Simulation summary

Crystal	Space group	System	Theory	Remark	Result
B2NSb	P3m1	-	rev-vdW-DF2	-	density of states within about 0.4 eV of the Fermi level 0.225 states/eV per atom
C₈H₂₄Cl₂AgN₄O₈	No. 2	-	r2SCAN+D3(BJ)	-	density of states within about 0.4 eV of the Fermi level 0.060 states/eV per atom
Pt₁₆ZrBi	No. 12	-	HSEsol	-	density of states within about 0.4 eV of the Fermi level 0.679 states/eV per atom
Fe₄CoNi₁₅	No. 123	-1% uniaxial strain along [110]	hybrid DFT (HSE06)	-	density of states within about 0.4 eV of the Fermi level 0.253 states/eV per atom; spin polarisation near the Fermi level -21.85 %; largest spin moment on one atom 3.501 μB
TiMo₃Si₈	No. 6	-	MS-B86bl	-	density of states within about 0.4 eV of the Fermi level 0.333 states/eV per atom
Fe₈Co₄PbGe₃	No. 215	-	AM05	-	density of states within about 0.4 eV of the Fermi level 0.812 states/eV per atom; spin polarisation near the Fermi level -23.33 %; largest spin moment on one atom 2.711 μB
LaPdZn	Pnma	+2% uniaxial strain along [001]	optB88-vdW	-	density of states within about 0.4 eV of the Fermi level 0.660 states/eV per atom
ordered Zr₀.₅Ti₂.₅S₄	No. 65	+3% uniaxial strain along [001], other dimensions held	BEEF-vdW	-	density of states within about 0.4 eV of the Fermi level 0.827 states/eV per atom
HfNb5MoN7	I4mm	-	DFT (r2SCAN)	-	density of states within about 0.4 eV of the Fermi level 0.367 states/eV per atom
InAs₄Al₂N₇	No. 160	-	MS1	-	density of states within about 0.4 eV of the Fermi level 0.194 states/eV per atom
MgCoNi₃O₈	No. 166	-3% biaxial strain in the (11-20) plane	DFT-PBEsol	-	density of states within about 0.4 eV of the Fermi level 0.628 states/eV per atom; energy relative to the unstrained cell 13.03 meV/atom; mean in-plane stress, positive in tension -7.275 GPa
Mn₃Pd₇	No. 12	no spin	DFT (r2SCAN)	-	density of states within about 0.4 eV of the Fermi level 1.561 states/eV per atom
RhNiPt₂Al₄	No. 44	-	hybrid DFT (HSE06)	-	density of states within about 0.4 eV of the Fermi level 0.314 states/eV per atom
Ti₂MnF₉	No. 164	-	DFT-PBEsol	-	density of states within about 0.4 eV of the Fermi level 0.430 states/eV per atom; spin polarisation near the Fermi level 72.62 %; shear modulus (Hill average) 33.97 GPa; Young's modulus (Hill average) 90.55 GPa; elastic constant C11 134.3 GPa; elastic constant C12 55.66 GPa
Mo₂Pt₂S₅Te₃	No. 156	-	DFT (r2SCAN)	-	density of states within about 0.4 eV of the Fermi level 0.424 states/eV per atom
Ca₃CrN₃	No. 63	-	DFT-PBEsol	-	density of states within about 0.4 eV of the Fermi level 0.422 states/eV per atom; spin polarisation near the Fermi level 28.85 %; largest spin moment on one atom 0.482 μB
Ag₅Al₆	No. 71	at 1.5 GPa	DFT (r2SCAN)	-	density of states within about 0.4 eV of the Fermi level 0.287 states/eV per atom
Ni₃B	No. 121	on the lattice of Fe3B	hybrid DFT (HSE06)	-	density of states within about 0.4 eV of the Fermi level 0.467 states/eV per atom
V₈O₁₅	No. 2	+2.25% uniaxial strain along [010], other dimensions held	r2SCAN+D3(BJ)	-	density of states within about 0.4 eV of the Fermi level 0.398 states/eV per atom; spin polarisation near the Fermi level 99.85 %; largest spin moment on one atom 1.226 μB
VCrC	No. 162	-	DFT-PBEsol	-	density of states within about 0.4 eV of the Fermi level 0.728 states/eV per atom; shear modulus (Hill average) 148.5 GPa; Young's modulus (Hill average) 380.2 GPa; elastic constant C11 470.8 GPa; elastic constant C12 192.8 GPa; elastic constant C13 198.8 GPa
V₉Nb₂	No. 12	at 9 GPa	SCAN	-	density of states within about 0.4 eV of the Fermi level 1.480 states/eV per atom
PbSn₂HgSe₄	No. 74	Imma order with 46% unlike pairs	DFT-PBEsol	doubtful	density of states within about 0.4 eV of the Fermi level 0.304 states/eV per atom
Pt₅Si₂	No. 15	-	DFT (r2SCAN)	-	density of states within about 0.4 eV of the Fermi level 0.346 states/eV per atom
Cu₄Al	No. 198	-	DFT-PBEsol	doubtful	density of states within about 0.4 eV of the Fermi level 0.307 states/eV per atom